PdAuSb$_2$(10-10) (P-3m1, no. 164), slab thickness = 11.1 Å | r²SCAN+SOC | surface energy σ 0.56 J/m²
Cd$_3$Hg$_2$Zn$_2$S$_7$ (R3m, no. 160) | LDA (remark: doubtful: it includes the strain energy of another functional's geometry) | formation energy -0.59 eV atom⁻¹
LaTlI (P-3m1), sheet, 2 layers | LDA | energy of cleavage 0.12 J/m²
AuSn4Sb3 (Pmn21), (110) surface, 12.0 Å film | rMS-RPBEl | theoretical E$_{gap}$ 0.17 eV
Sc$_4$Ni$_2$GaGe$_4$(110) (C2/m, no. 12), slab thickness = 7.6 Å | SevenNet-0 (machine-learned potential) | surface energy σ 1.33 J/m²
ordered Sc$_{0.5}$Ga$_{0.25}$Al$_{0.25}$N (C2/m, no. 12) | r2SCAN | formation energy -1.44 eV atom⁻¹
Sr$_2$CN$_2$F$_2$(11-20) (P-3m1, no. 164), slab thickness = 6.0 Å | r²SCAN+D4 | valence band maximum below the vacuum level 3.90 eV
Al2In4PAs5 (P1) | r2SCAN | formation energy -0.46 eV atom⁻¹